Computed values

[r2SCAN] inverse spinel Zn2SnO4 (space group Imma), interstitial Br: volume change on inserting one Br atom = 31.5 Å³, net cell magnetic moment change ΔM for one added Br atom = 0.00 μB
[r2SCAN] B1 Na1 O4 Ti1 (space group No. 82): calculated density = 2.75 g/cm³, ΔE vs. competing phases = 59 meV per atom, atomization energy per atom = 6.08 eV atom⁻¹